Calculated properties

With RPBE, we obtain for C interstitial at the (101) twin boundary in MnP-type NiSi (one impurity atom per 1.01 nm²) (remark: not checked against measurements) a ground-state-site segregation energy from an interstitial site in bulk NiSi (negative if energetically favourable) of -1.15 eV.